Crystal	Symmetry	Case	Method	Remark	Net moment [μB/atom]
tetragonal MnCoPt<sub>6</sub>	P4/mmm	-	LDA	-	0.91
Pd4Ni3	R-3m	-	PBE	-	0.50
rhombohedral Mn<sub>2</sub>CoNiSb<sub>2</sub>	R3m	at p = 3 GPa	PBEsol	-	1.17
tetragonal Mo<sub>4</sub>FeCoB<sub>4</sub>	P4/m	-	LDA	-	0.20
tetragonal Li<sub>2</sub>FeTe<sub>2</sub>	P-4m2	-	PBEsol	not the ground state	0.80
tetragonal VMoN<sub>2</sub>	P4/mmm	at p = 3 GPa	revTPSS	doubtful	0.14
RhCo	Pm-3m	-	r2SCAN	-	1.65
Ni4SiPd3	Pm	-	PBEsol	-	0.13